DFT results

Q: What does r2SCAN give for vanadium molybdenum nickel phosphide (VMo$_{2}$NiP$_{4}$) [P$\bar{3}$m1, #164]?
A: The d$_{NN}$(Ni–P) is 2.28 Å, the d$_{NN}$(V–P) is 2.42 Å and the d$_{NN}$(Mo–P) is 2.44 Å.

Q: What does r2SCAN give for Sr2Pd5Cu5 [Pmmm]?
A: The nearest-neighbour spacing d(Cu–Cu) is 2.57 Å, the d$_{NN}$(Pd–Cu) is 2.59 Å and the d$_{NN}$(Sr–Pd) is 2.95 Å.

Q: What does r2SCAN give for LaZn2Al3 [P6/mmm]?
A: The d$_{NN}$(Zn–Al) is 2.65 Å and the d$_{NN}$(La–Zn) is 3.24 Å.

Q: What does r2SCAN+U give for barium titanium oxide (BaTi$_{8}$O$_{16}$) [C2/c, #15]?
A: The d$_{NN}$(Ti–O) is 1.84 Å and the d$_{NN}$(Ba–O) is 2.95 Å.